Crystal  Space group  System  Functional  Result
Cd3Ge2Te3Se2  R3m, no. 160  -  r2SCAN+rVV10  formation enthalpy -0.38 eV per atom
TaAsO5  P-1  temperature: 300  Boltzmann equation in the hybrid HSE06  average κ_L at 300 K (HSE06, BTE) 13.84 W/m·K; HSE06 lattice thermal conductivity along the least conductive direction at 300 K 10.8 W/m·K; anisotropy factor κ_lat(max)/κ_lat(min) at T = 300 K from the BTE with the HSE06 hybrid functional 1.58; avg. phonon linewidth/frequency (300 K, BTE, HSE06) 1.10 %; proportion of lattice thermal conductivity due to interband phonon tunnelling at 300 K (Boltzmann transport, HSE06) 2.00 %
BiScTeO6  P-31c, no. 163  -  r2SCAN  magnetic moment 0.00 Bohr magnetons per atom
Ti4TaNb2C2N5  R-3m, no. 166  -  r2SCAN  compression modulus 304 GPa
MgZnF4  P2/c, no. 13  temperature: 300  Boltzmann equation in PET-MAD, on a structure that the potential relaxed and DFT didn't  average κ_L at 300 K (MLIP, BTE) 6.48 W/m·K; largest principal value of the lattice thermal conductivity tensor at 300 K (machine learning interatomic potential, phonon BTE) 7.08 W/m·K; lattice contribution to the thermal conductivity at 300 K, minimized over direction (Boltzmann equation, ML interatomic potential) 6.17 W/m·K; κ_L,max/κ_L,min at 300 K (MLIP, BTE) 1.15; κ_L,avg (300 K, isotopically pure, BTE, MLIP) 6.55 W/m·K; mean ratio of phonon linewidth to phonon frequency at 300 K from the Boltzmann equation with MLIP force constants 2.10 %
trifluorosulfonium tetrafluoroborate  Cc, no. 9  -  HSE06+D3  calculated E_gap 7.70 eV
NaPtHg  F-43m, no. 216  -  r2SCAN  calculated E_gap 0.00 eV
Li2PtSi  F-43m  -  r2SCAN  magnetic moment 0.00 Bohr magnetons per atom
LuB3O6  R3c, no. 161  -  r2SCAN  formation enthalpy -2.87 eV per atom
Sr2HfTe4  Pbam, no. 55  (011) face  r2SCAN+rVV10  E_surf 0.52 J/m²
ScMg3Al5C6  P31m, no. 157  -  r2SCANh  calculated minimum vertical gap between the valence and conduction bands 2.81 eV; mass per unit volume 3.03 g/cc; energy above the convex hull of competing phases 134 meV per atom
Tm11S14  Cm, no. 8  -  r2SCAN, from the Fermi surface  ⟨ħω_p⟩ 2.56 eV
iron(III) niobate  C2/m, no. 12  (110) face  r2SCAN+U  E_surf 0.83 J/m²
Mg2Cu2SnGe  P-4m2, no. 115  (100) face  r2SCAN+rVV10  E_surf 1.18 J/m²
Se5S  P2/c, no. 13  temperature: 300  r2SCAN+rVV10  lattice thermal conductivity along the most conductive direction at 300 K (BTE, r2SCAN) 1.69 W/m·K; isotopically pure average lattice thermal conductivity at 300 K (r2SCAN, BTE) 0.86 W/m·K; four-phonon scattering fraction for heat-carrying modes at 300 K from the Boltzmann transport equation with r2SCAN 22.0 %; phonon MFP at 50% of cumulative κ_L at 300 K from the Boltzmann transport equation with r2SCAN 3.4 nm; BTE-calculated LTC along the a axis at 300 K using r2SCAN 1.69 W/m·K; b-axis κ_l at T = 300 K obtained by solving the BTE with the r²SCAN functional 0.51 W/m·K
antimony(III) oxide  Iba2, no. 45  -  LDA  magnetic moment 0.00 Bohr magnetons per atom
Al6(C3H8N6)F20·2H2O  P1, no. 1  -  HSE06  calculated E_gap 5.85 eV
YZrAl6  P4/mmm  spin-orbit: if heavy  r2SCAN  ρ(300 K) for 8 nm × 8 nm wire (r2SCAN, SOC-corrected where applicable) 29.6 uOhm cm
cadmium metavanadate  C2/m, no. 12  -  r2SCAN+U  magnetic moment 0.00 Bohr magnetons per atom
CaAl3  P6_3/mmc, no. 194  -  r2SCAN  V/N 20.3 Å³/atom
Y2Sc4Si6O21  C2, no. 5  -  r2SCAN  shear modulus 71 GPa; modulus of elasticity in tension 185 GPa
CuBe6  R-3, no. 148  spin-orbit: if heavy  isotropic Eliashberg theory in r2SCAN  isotropic Eliashberg T_c 0.1 K
HfPdGe  F-43m, no. 216  -  Meep, on r2SCAN with the gap of HSE06  WGP ER (λ = 365 nm) 55.6 dB; WGP transmission T (λ = 365 nm) 57 %
CuPd3O4  Pmna, no. 53  temperature: 300  Boltzmann equation in PET-MAD, on a structure that the potential relaxed and DFT didn't  coherence fraction κ_C/κ_L at 300 K (MLIP, BTE) 1.00 %; four-phonon scattering rate normalized to the total rate for heat-carrying phonons at 300 K (BTE with MLP force constants) 7.0 %; cutoff MFP giving half of the total lattice thermal conductivity at 300 K by the BTE with a machine-learned force field 104.9 nm; a-axis lattice thermal conductivity at 300 K (BTE, machine-learned potential) 38.29 W/m·K; lattice thermal conductivity κ_b at 300 K from BTE calculations with an ML potential 31.14 W/m·K; lattice thermal conductivity κ_L in the c direction at 300 K from the phonon BTE with a machine learning interatomic potential 39.29 W/m·K